Simulation summary

With DFT-PBEsol, we obtain for InGa4P5 (11-20) (space group R3m) (3.9 Å film) a calculated bandgap of 1.8 eV.
Calculations on TiNbC2 (10-10) (space group R-3m) (4.5 Å film) with DFT-r2SCAN yield a calculated bandgap of 0.0 eV.